DFT results

Compound & Symmetry & Functional & Formation energy per atom [eV/atom] \\
\hline
Cu15O16 & C2/m, no. 12 & DFT (r2SCAN) & -0.7 \\
Cs7SbTe2 & P2/m, no. 10 & r2SCAN+rVV10 & -1.0 \\
FeB3 & P63/mmc & DFT (r2SCAN) & -0.1 \\
Al3BO6 & Pnma & DFT (r2SCAN) & -3.1 \\
Li2ZnSiC2 & I-42d & DFT (r2SCAN) & 0.0 \\
Pt3ZnO6 & Cmmm, no. 65 & DFT (r2SCAN) & -0.9 \\
Hf2ZrO6 & P-31m & DFT (r2SCAN) & -3.6 \\
InTlTeSe4 & I-4, no. 82 & r2SCAN+rVV10 & -0.3 \\
NbNaN2 & Pna21, no. 33 & DFT (r2SCAN) & -1.0 \\
Au2NbTi2B4 & P21/m, no. 11 & DFT (r2SCAN) & -0.8 \\
Sn3Sr14As12 & R3, no. 146 & r2SCAN+rVV10 & -1.2 \\
FeC3 & Immm, no. 71 & DFT (r2SCAN) & 0.2 \\
Bi4PbS7 & P-3m1, no. 164 & r2SCAN+rVV10 & -0.5 \\
Si2P2H7 & P-1, no. 2 & DFT (r2SCAN) & 0.0 \\
Ti36GaO18 & P-3m1, no. 164 & DFT (r2SCAN) & -1.9 \\
Zr12Au4C9Bi6 & P1, no. 1 & DFT (r2SCAN) & -0.7 \\